Calculated properties

Task: estimate the HSE06 result for an interstitial Ta atom in diamond cubic elemental silicon (space group Fd-3m, #227) (net spin moment: 1 μB for charge 0, 0 μB for charge -1) (remark: such values missed their lab check).
Answer: ΔE<sub>rel</sub> at q = 0, initial geometry q = -1 0.08 eV, Huang–Rhys S of the final charge state 0 after a vertical transition at the geometry of charge state -1 3.3, 1D effective phonon energy ħΩ, charge 0, 0/-1 CCD 24 meV, ΔE<sub>rel</sub> at q = -1, initial geometry q = 0 0.07 eV, Huang–Rhys S of the final charge state -1 after a vertical transition at the geometry of charge state 0 2.9 and 1D effective phonon energy ħΩ, charge -1, 0/-1 CCD 25 meV

Q: What does DD-r²SCAN give for an interstitial H atom in hexagonal lanthanum sesquioxide (M<sub>tot</sub> = 1 μ_B at q = 0, M<sub>tot</sub> = 0 μ_B at q = -1, metastable state at q = 0) (remark: one charge is never the lowest (negative U); such values missed their lab check)?
A: The ΔE<sub>rel</sub> at q = 0, initial geometry q = -1 is 1.22 eV, the Huang–Rhys S of the final charge state 0 after a vertical transition at the geometry of charge state -1 is 39, the 1D effective phonon energy ħΩ, charge 0, 0/-1 CCD is 26 meV, the ΔE<sub>rel</sub> at q = -1, initial geometry q = 0 is 1.33 eV, the Huang–Rhys S of the final charge state -1 after a vertical transition at the geometry of charge state 0 is 42 and the 1D effective phonon energy ħΩ, charge -1, 0/-1 CCD is 28 meV.

Task: estimate the HISS result for a defect pair of a Ge atom occupying a Ga lattice site and an interstitial H atom in wurtzite gallium mononitride (M<sub>tot</sub> = 1 μ_B at q = +1, M<sub>tot</sub> = 0 μ_B at q = 0, metastable state at q = +1) (remark: one charge is never the lowest (negative U); the pair isn't bound at some charges; such values missed their lab check).
Answer: ΔE<sub>rel</sub> at q = +1, initial geometry q = 0 1.18 eV, Huang–Rhys S of the final charge state +1 after a vertical transition at the geometry of charge state 0 27, 1D effective phonon energy ħΩ, charge +1, +1/0 CCD 40 meV, ΔE<sub>rel</sub> at q = 0, initial geometry q = +1 1.41 eV, Huang–Rhys S of the final charge state 0 after a vertical transition at the geometry of charge state +1 26 and 1D effective phonon energy ħΩ, charge 0, +1/0 CCD 52 meV

Task: estimate the HSE06 result for Ir on Al's site in alpha-Al2O3 (space group R-3c) (net spin 3 μB at charge +3 and 2 μB at charge +2) (remark: such values missed their lab check).
Answer: ΔE<sub>rel</sub> at q = +3, initial geometry q = +2 0.92 eV, Huang–Rhys S of the final charge state +3 after a vertical transition at the geometry of charge state +2 12, 1D effective phonon energy ħΩ, charge +3, +3/+2 CCD 67 meV, ΔE<sub>rel</sub> at q = +2, initial geometry q = +3 0.96 eV, Huang–Rhys S of the final charge state +2 after a vertical transition at the geometry of charge state +3 12 and 1D effective phonon energy ħΩ, charge +2, +3/+2 CCD 69 meV

Q: What does r2SCAN give for a Pd atom occupying a Hf lattice site in m-hafnium(IV) oxide (net spin moment: 0 μB for charge 0, 1 μB for charge -1) (remark: such values missed their lab check)?
A: The ΔE<sub>rel</sub> at q = 0, initial geometry q = -1 is 1.02 eV, the Huang–Rhys S of the final charge state 0 after a vertical transition at the geometry of charge state -1 is 22, the 1D effective phonon energy ħΩ, charge 0, 0/-1 CCD is 41 meV, the ΔE<sub>rel</sub> at q = -1, initial geometry q = 0 is 1.10 eV, the Huang–Rhys S of the final charge state -1 after a vertical transition at the geometry of charge state 0 is 25 and the 1D effective phonon energy ħΩ, charge -1, 0/-1 CCD is 38 meV.

Q: What does r2SCAN give for a Hg atom occupying a Si lattice site in alpha-quartz silicon(IV) oxide (M<sub>tot</sub> = 0 μ_B at q = 0, M<sub>tot</sub> = 1 μ_B at q = -1, metastable state at q = -1) (remark: a lower electronic state was found; such values missed their lab check)?
A: The ΔE<sub>rel</sub> at q = 0, initial geometry q = -1 is 1.20 eV and the ΔE<sub>rel</sub> at q = -1, initial geometry q = 0 is 4.61 eV.

Task: estimate the HISS result for a defect pair of a B atom occupying a Si lattice site and an interstitial H atom in beta-trisilicon tetranitride (M<sub>tot</sub> = 1 μ_B at q = -1, M<sub>tot</sub> = 0 μ_B at q = -2, metastable state at q = -1) (remark: it has rearranged away from the named sites; one charge is never the lowest (negative U); the pair isn't bound at some charges; such values missed their lab check).
Answer: ΔE<sub>rel</sub> at q = -1, initial geometry q = -2 0.98 eV, Huang–Rhys S of the final charge state -1 after a vertical transition at the geometry of charge state -2 11, 1D effective phonon energy ħΩ, charge -1, -1/-2 CCD 78 meV, ΔE<sub>rel</sub> at q = -2, initial geometry q = -1 1.04 eV, Huang–Rhys S of the final charge state -2 after a vertical transition at the geometry of charge state -1 11 and 1D effective phonon energy ħΩ, charge -2, -1/-2 CCD 87 meV

Task: estimate the r2SCAN result for a W atom occupying a Si lattice site in zinc-blende SiGe (ordered alloy, total magnetic moment 2 μB for q = 0 and 1 μB for q = -1) (remark: the same atoms are lower as another defect; the spin is unsure; one charge would lose its carrier to a band; such values missed their lab check).
Answer: ΔE<sub>rel</sub> at q = 0, initial geometry q = -1 0.04 eV, Huang–Rhys S of the final charge state 0 after a vertical transition at the geometry of charge state -1 1.8, 1D effective phonon energy ħΩ, charge 0, 0/-1 CCD 24 meV, ΔE<sub>rel</sub> at q = -1, initial geometry q = 0 0.04 eV, Huang–Rhys S of the final charge state -1 after a vertical transition at the geometry of charge state 0 1.7 and 1D effective phonon energy ħΩ, charge -1, 0/-1 CCD 24 meV

Q: What does HISS give for a vacancy of Zr in HfZrO4 (space group Pc) (net spin 1 μB at charge -1 and 0 μB at charge -2) (remark: such values missed their lab check)?
A: The ΔE<sub>rel</sub> at q = -1, initial geometry q = -2 is 1.65 eV, the Huang–Rhys S of the final charge state -1 after a vertical transition at the geometry of charge state -2 is 39, the 1D effective phonon energy ħΩ, charge -1, -1/-2 CCD is 39 meV, the ΔE<sub>rel</sub> at q = -2, initial geometry q = -1 is 1.71 eV, the Huang–Rhys S of the final charge state -2 after a vertical transition at the geometry of charge state -1 is 38 and the 1D effective phonon energy ħΩ, charge -2, -1/-2 CCD is 41 meV.

Task: estimate the HSE06 result for Hg on Si's site in 4H-SiC (space group P63mc) (on the hexagonal site of Si, net spin 1 μB at charge -1 and 0 μB at charge -2) (remark: such values missed their lab check).
Answer: ΔE<sub>rel</sub> at q = -1, initial geometry q = -2 0.28 eV, Huang–Rhys S of the final charge state -1 after a vertical transition at the geometry of charge state -2 5.3, 1D effective phonon energy ħΩ, charge -1, -1/-2 CCD 41 meV, ΔE<sub>rel</sub> at q = -2, initial geometry q = -1 0.30 eV, Huang–Rhys S of the final charge state -2 after a vertical transition at the geometry of charge state -1 5.5 and 1D effective phonon energy ħΩ, charge -2, -1/-2 CCD 44 meV

Q: What does HSE06 give for a Te atom occupying an O lattice site in monoclinic zirconium(IV) oxide (O site with 4 Zr ligands, mean bond length 2.21 Å, net spin moment 1 μB when the charge is +5 and 0 μB when it is +4, metastable geometry at charge +5) (remark: it has rearranged away from the named sites; one charge is never the lowest (negative U); an unsure charge correction; such values missed their lab check)?
A: The ΔE<sub>rel</sub> at q = +5, initial geometry q = +4 is 0.87 eV, the Huang–Rhys S of the final charge state +5 after a vertical transition at the geometry of charge state +4 is 27, the 1D effective phonon energy ħΩ, charge +5, +5/+4 CCD is 25 meV, the ΔE<sub>rel</sub> at q = +4, initial geometry q = +5 is 1.07 eV, the Huang–Rhys S of the final charge state +4 after a vertical transition at the geometry of charge state +5 is 34 and the 1D effective phonon energy ħΩ, charge +4, +5/+4 CCD is 26 meV.

Task: estimate the HISS result for a defect pair of a Li atom occupying a Zn lattice site and an interstitial H atom in indium gallium zinc oxide (space group P2/m, #10) (cation-ordered structure, total magnetic moment 1 μB for q = +1 and 0 μB for q = 0) (remark: from an extrapolated curve; such values missed their lab check).
Answer: ΔE<sub>rel</sub> at q = +1, initial geometry q = 0 1.16 eV and Huang–Rhys S of the final charge state +1 after a vertical transition at the geometry of charge state 0 33

Q: What does r2SCAN give for a Nb atom occupying a Ga lattice site in CuAu-I ordered InGaAs<sub>2</sub> (space group P-4m2, #115) (net spin moment: 1 μB for charge +1, 2 μB for charge 0) (remark: such values missed their lab check)?
A: The ΔE<sub>rel</sub> at q = +1, initial geometry q = 0 is 0.10 eV, the Huang–Rhys S of the final charge state +1 after a vertical transition at the geometry of charge state 0 is 4.8, the 1D effective phonon energy ħΩ, charge +1, +1/0 CCD is 20 meV, the ΔE<sub>rel</sub> at q = 0, initial geometry q = +1 is 0.10 eV, the Huang–Rhys S of the final charge state 0 after a vertical transition at the geometry of charge state +1 is 4.7 and the 1D effective phonon energy ħΩ, charge 0, +1/0 CCD is 20 meV.

Task: estimate the DD-r²SCAN result for a Sn atom occupying a Si lattice site in sinoite (disilicon dinitride oxide) (net spin moment: 0 μB for charge 0, 1 μB for charge -1) (remark: one charge is never the lowest (negative U); such values missed their lab check).
Answer: ΔE<sub>rel</sub> at q = 0, initial geometry q = -1 1.93 eV and ΔE<sub>rel</sub> at q = -1, initial geometry q = 0 1.76 eV

Task: estimate the DD-r²SCAN result for a defect pair of a missing O atom and an interstitial H atom in bixbyite diindium trioxide (space group Ia-3, #206) (net spin moment: 0 μB for charge +3, 1 μB for charge +2) (remark: one charge is never the lowest (negative U); the pair isn't bound at some charges; such values missed their lab check).
Answer: ΔE<sub>rel</sub> at q = +3, initial geometry q = +2 0.72 eV, Huang–Rhys S of the final charge state +3 after a vertical transition at the geometry of charge state +2 23, 1D effective phonon energy ħΩ, charge +3, +3/+2 CCD 25 meV and 1D effective phonon energy ħΩ, charge +2, +3/+2 CCD 20 meV

Q: What does DD-r²SCAN give for a defect pair of an Y atom occupying an Al lattice site and a missing Al atom in wurtzite aluminium nitride (space group P6<sub>3</sub>mc, #186) (M<sub>tot</sub> = 2 μ_B at q = +1, M<sub>tot</sub> = 3 μ_B at q = 0, metastable state at q = +1) (remark: the same atoms are lower as another defect; may be a broken-symmetry spin state; the spin is unsure; such values missed their lab check)?
A: The ΔE<sub>rel</sub> at q = +1, initial geometry q = 0 is 0.90 eV, the Huang–Rhys S of the final charge state +1 after a vertical transition at the geometry of charge state 0 is 21, the 1D effective phonon energy ħΩ, charge +1, +1/0 CCD is 37 meV, the ΔE<sub>rel</sub> at q = 0, initial geometry q = +1 is 0.64 eV, the Huang–Rhys S of the final charge state 0 after a vertical transition at the geometry of charge state +1 is 14 and the 1D effective phonon energy ħΩ, charge 0, +1/0 CCD is 37 meV.